First-principles data

compound  space group  system  functional  remark  result  experiment
TaN  P-6m2  Ta migration by the vacancy mechanism, self-diffusion, rich limits set by the pure elements or spontaneous vacancies, ignoring other compounds  RPBE on r2SCAN geometries  the same calculation in r2SCAN missed its lab check; diffusion in real samples may be far faster  activation energy of diffusion with equilibrium vacancies (Ta-rich) 6.70 eV; activation energy of diffusion with equilibrium vacancies (N-rich) 4.81 eV  -
4H-SiC  -  titanium dopant on a silicon site (Ti_{Si}), 4H polytype, charge -1, spin 1/2, on the quasi-cubic site of Si, about C1 symmetry, nucleus: Ti with 4 C at 2.02 to 2.12 Å, part of the defect and with the most spin  r2SCAN on HSE06 geometries  transition-metal guests' couplings missed their lab check; not fully relaxed; sensitive to the k-mesh; the orbital term is left out, and may be large; in a test radical the isotropic part was over 25% off the all-electron value  axial ⁴⁷Ti hyperfine coupling b (A∥ = a + 2b) 10.6 MHz  -
InGaZnO4 in the amorphous state  -  Zn atom (bonded to 4 O; 2.84 Å from the defect) at an O vacancy (charge 0; the missing O was bonded to 1 In, 1 Ga and 2 Zn; nearest metals In at 1.7 Å, Ga at 1.7 Å, Zn at 2.4 Å, Zn at 2.8 Å and In at 3.6 Å)  DFT-r2SCAN  such values missed their lab check; a learned potential made the glass  quadrupole coupling C_Q of ⁶⁷Zn 27.1 MHz; field-gradient asymmetry η 0.79  -
normal-density amorphous SiO2 generated by bond switching  -  reaction Si-O + HF → Si-F + H-O of one molecule with one Si-O bond, attack at the Si of one SiO4 unit, 1.64 Å bond picked for low final-state energy, leaving O shared by 2 Si with a bridging angle of 143°  r2SCAN+rVV10  not checked against measurements; the glass is a bond-switching model  energy of the molecule beside the bond before it reacts (relative to the free gas and the empty glass) -0.37 eV  -
InSb  F-43m  under uniaxial tension along [110], all other stress components relaxed  DFT-r2SCAN  -  shortest In-Sb distance (among the unstrained crystal's neighbours, at the highest stress) 2.84 Å; longest In-Sb distance (among the unstrained crystal's neighbours, at the highest stress) 3.07 Å  -
antiparallel-stacked bilayer SnSe2 (AbC CbA)  -  compressive normal stress of 1 GPa across the layers, letters run bottom to top, capital letters denote anions  HSE06-D3(BJ) on r2SCAN+rVV10 geometries  not checked against measurements; sensitive to the layer spacing, which this method didn't relax  energy (enthalpy) relative to AbC AcB stacking 208.58 meV per unit cell  -
bare (111) face of copper  -  reaction HfCp(NMe2)3 → Hf(C5H5)(NMe2)2* + NMe2* (HfCp(NMe2)3 = (cyclopentadienyl)tris(dimethylamido)hafnium) at a full inhibitor layer of 2,2,6,6-tetramethyl-3,5-heptanedione (enol) (bound by Hthd → C11H19O2* + ½ H2; 1.3 per nm²), 1.48 nm² periodic slab, gas held at 10 Pa  transition-state theory on r2SCAN+rVV10  not checked against measurements; an unconfirmed saddle; the inhibitors move aside, over an unknown barrier; with estimated vibrations  log10 of the prefactor of the reaction from the adsorbed state in s⁻¹ (250 °C) 9.8; log10 of the rate constant of the reaction from the adsorbed state in s⁻¹ (250 °C) -8.0  -
the gas-phase reaction HfCl → Hf + Cl  -  -  a collision-limit estimate on PBE0-D3(BJ)  not checked against measurements; spin-orbit coupling is treated only roughly  log10 of an upper bound on the high-pressure rate constant in s⁻¹ (200 °C) -36.8; log10 of an upper bound on the high-pressure rate constant in s⁻¹ (300 °C) -27.8; log10 of an upper bound on the high-pressure rate constant in s⁻¹ (400 °C) -21.5  -
wurtzite ZnO alloyed with Mg at 16.7% of the cation sites  -  (0001) growth plane, +3% biaxial strain, one quasi-random Zn40Mg8O48 simulation cell, free of domain walls  DFT (LDA)  not checked against measurements  piezoelectric constant e33 1.97 C/m²; piezoelectric constant e31 -0.49 C/m²; piezoelectric constant e15 -0.40 C/m²; piezoelectric constant e31,f of a clamped film -1.92 C/m²  -
Ge4Se3S  P-1  interstitial As, an ordered alloy  r2SCAN+rVV10  -  distance from the As atom to its nearest neighbour, S (charge +3) 2.28 Å; distance from the As atom to its nearest neighbour, Se (charge +1) 2.37 Å; distance from the As atom to its nearest neighbour, S (charge -1) 2.19 Å  -
an isolated pair of neutral N and Co atoms  -  lowest electronic state found, spin-unrestricted  scalar-relativistic LDA  unlike r2SCAN's  net number of unpaired spins (0.6 Å apart) 0.00; net number of unpaired spins (0.7 Å apart) 0.00; net number of unpaired spins (0.8 Å apart) 0.00; net number of unpaired spins (0.9 Å apart) 0.00; net number of unpaired spins (1 Å apart) 0.00; net number of unpaired spins (1.1 Å apart) 0.00  -
gas-phase reaction [CdEt2]2 → 2 CdEt2  -  -  CCSD(T)//PBE0-D3(BJ)  not checked against measurements; the dimer is a loose pair  dissociation enthalpy at 298 K 33.3 kJ/mol  -
the reaction NH2* + O* → NH* + OH* on Ir(211)  -  -  rev-vdW-DF2  this method missed its lab check; the barrier may be too low, as DFT didn't follow the whole path; a much lower path may exist  activation barrier from the separately adsorbed reactants 1.80 eV  -
wurtzite GaN alloyed with Sc at 50% of the cation sites  -  (0001) film, biaxial strain ε = -2%, one quasi-random cation arrangement in a Ga24Sc24N48 cell  r2SCAN+rVV10  -  mean Bader charge of Ga 1.64 e; mean Bader charge of Sc 1.88 e; mean Bader charge of N -1.76 e  -
hexagonal La2O3 with a bare (0001) surface  -  C atom (in C2H3O2; bonded to 3 H and C) of reacted acetic acid (split into C2H3O2 (on La) and H (on O)), adsorbed at a surface density of 0.83 × 10¹⁴ per cm²  HSE06 ΔSCF on r2SCAN+rVV10 geometries  not checked against measurements; other products may be lower; a little less sure, as it converged slowly  core-level C 1s binding-energy shift (relative to C bonded to 3 H and C in gaseous AcOH) -1.37 eV  -
CuAl2  I4/mcm  iridium dopant on an aluminum site (Ir_{Al})  PBEsol + defect scattering theory  not checked against measurements  residual resistivity in the dilute limit (averaged over directions) 12.3 μΩ cm per at.%  -
an isolated pair of neutral As and Y atoms  -  lowest electronic state found, the interaction energy over the bare nuclei's repulsion  scalar-relativistic r2SCAN  not checked against measurements  screening function (1.3 Å apart) 0.00323; screening function (1.4 Å apart) 0.00229; screening function (1.5 Å apart) 0.00161; screening function (1.6 Å apart) 0.00106; screening function (1.8 Å apart) 0.000357; screening function (2 Å apart) -7.48e-05  -
additional O atom in a-WN  -  mean across supercells  r2SCAN on a learned potential's geometries  a learned potential made the glass; too high, as those sites weren't relaxed in DFT  median energy of its other sites above the most stable 2.76 eV  -
Cu2O(100) model of the Cu native oxide, with 5.6 bridging OH sites per nm²  -  reaction O-H* + HfCp2Me2 → O-Hf(C5H5)2Me* + CH4 (HfCp2Me2 = bis(cyclopentadienyl)dimethylhafnium), 1.43 nm² periodic slab, gas held at 10 Pa  transition-state theory on rev-vdW-DF2//r2SCAN+rVV10  not checked against measurements  Arrhenius activation energy of desorption of the gaseous product (250 °C) 0.07 eV; log10 of the rate constant of desorption of the gaseous product in s⁻¹ (250 °C) 12.8  -
polar orthorhombic (Pca21) HfO2 with Zr on 25% of the cation sites  -  stress-free, one quasi-random Hf24Zr8O64 cell, uniform polarization reversal with the polar and spacer layers swapping roles  DFT (LDA)  the same calculation in r2SCAN+rVV10 missed its lab check; another path to the same state is lower; real films switch at far lower fields  intrinsic coercive field from the path's steepest slope (forward) 22.6 MV/cm; intrinsic coercive field from the path's steepest slope (backward) 22.4 MV/cm  -
atomic fluorine adsorbed on the silicon-terminated (011) surface of IrSi  -  axes b < a < c, the most weakly bound atom of an adsorbed layer of 10.2 F atoms/nm² (8 per cell), with the others left on the surface, most stable site  rev-vdW-DF2  metastable, as a structure with another adatom moved lies lower  height of F above the clean surface's top atoms 2.06 Å; distance from F to the nearest Si 1.61 Å; distance from F to the nearest other F of the layer 2.46 Å; Bader charge of F -0.81 e  -
gas-phase dissociative ionization e⁻ + GeH2(SMe2) → GeH2⁺ (as loosely held pieces) + Me2S + 2 e⁻  -  -  PBE0-D3(BJ)//ωB97X-D3(BJ)  not checked against measurements  thermochemical threshold energy at 0 K 9.90 eV  -
the gas-phase dissociative electron attachment e⁻ + Zr(OiPr)4 → Zr(OiPr)3⁻ + OiPr  -  -  r2SCAN-D4//ωB97X-D3(BJ)  not checked against measurements  thermochemical threshold energy at 0 K 4.52 eV  -
Si2ON2  Cmc21  Bi on Si's site  DD-RSH-CAM  spin-orbit coupling matters here, and is left out; a charge may not be stable; an unsure finite-size correction; the carriers may be the host's own; the host's gap may be too wide; this method missed its lab check  transition level above valence band (-4/-5) 7.89 eV; transition level below conduction band (-4/-5) 0.22 eV  -
one Ni atom on a free-standing trigonal-prismatic (1H) MoSe2 monolayer with two adjacent Se top-bottom pairs missing  -  -  RPBE on r2SCAN+rVV10 geometries  not checked against measurements; leaving the opening costs more  barrier to pass through the sheet from where it lands 0.42 eV  -
bare TiN(100)  -  MoO2Cl2 adsorbed on a full inhibitor layer of HCOOH (bound by HCOOH → CHO2* + ½ H2; 5.6 per nm²), less one molecule per cell,, 1.78 nm² cell  transition-state theory on optB88-vdW//r2SCAN+rVV10  not checked against measurements; with estimated vibrations  Arrhenius activation energy of molecular desorption (400 °C) 1.85 eV; log10 of the rate constant of molecular desorption in s⁻¹ (250 °C) 1.3; log10 of the rate constant of molecular desorption in s⁻¹ (400 °C) 5.2; log10 of the rate constant of molecular desorption in s⁻¹ (550 °C) 7.8  -
bare α-Al2O3(0001)  -  N atom (bonded to 2 C and Si, and to Al of the surface; one of 2 alike) of intact adsorbed SiH2(NEt2)2, coverage 0.73 per nm²  r2SCAN ΔSCF on r2SCAN+rVV10 geometries  not checked against measurements; partly dissociated, with a bond stretched by over 18%  core-level N 1s binding-energy shift (relative to N bonded to 2 C and Si in gaseous SiH2(NEt2)2) -0.13 eV; initial-state part of the N 1s shift (relative to N bonded to 2 C and Si in gaseous SiH2(NEt2)2) 0.80 eV; final-state (screening) part of the N 1s shift (relative to N bonded to 2 C and Si in gaseous SiH2(NEt2)2) -0.93 eV  -
OH⁻ pathway for Si–N cleavage of the SiO_xN_y model cluster Si(OSiH3)(NH2)2-NHSiH3 in water  -  explicit solvation by 3 further H2O, 1 mol dm⁻³ etchant, by an associative mechanism  ωB97M-V/SMD//B3LYP-D4  this method missed its lab check  electronic energy of the reactant complex relative to the separated reactants -41.9 kJ/mol; electronic energy of the first transition state relative to the separated reactants (Si-O forms) -12.6 kJ/mol; electronic energy of the first intermediate relative to the separated reactants (adduct) -72.8 kJ/mol; electronic energy of the second transition state relative to the separated reactants (H transfer) -30.6 kJ/mol; electronic energy of the second intermediate relative to the separated reactants (adduct) -36.0 kJ/mol; electronic energy of the third transition state relative to the separated reactants (Si-N breaks) -26.8 kJ/mol  -
Ru  P63/mmc  (20-21) surface, vicinal, unreconstructed, terrace plane: (10-10), terrace termination: short d12, edge termination: lowest PBEsol energy, min. CN: 8 (Ru)  LDA on rescaled PBEsol geometries  not checked against measurements  work function 5.20 eV  Ru (hexagonal close packed, P63/mmc): work function = 4.71 eV
gas-phase ion-pair formation e⁻ + TeH(OMe) → Te(OMe)⁺ + H⁻ + e⁻  -  -  PBE0-D3(BJ)//ωB97X-D3(BJ)  not checked against measurements  thermochemical threshold energy at 0 K 10.25 eV  -
Si-O bond-breaking step in wet etching of low-k SiCOH (modeled by the Si(CH3)2(OH)-OH cluster) by H3PO4 in water  -  direct mechanism with no adduct intermediate, 3 additional explicit waters, etchant concentration 1 mol/L  LC-ωPBE-D3(BJ)/SMD//B3LYP-D4  this method missed its lab check; the change with temperature is unreliable  log10 of the Eyring rate per bond in s⁻¹ (80 °C, 1 mol/L of etchant) -2.6; log10 of the Eyring rate per bond in s⁻¹ (160 °C, 1 mol/L of etchant) -1.6  -
Al  Fm-3m  Pt_Al at the 1/2⟨110⟩ edge dislocation, Burgers vector b = 1/2⟨110⟩, ξ = ⟨112⟩, glide on (111), linear defect density of 1 per 9.8 Å  DFT-PBEsol  the same calculation in r2SCAN missed its lab check  binding energy to the dislocation (positive if they attract) 0.26 eV  -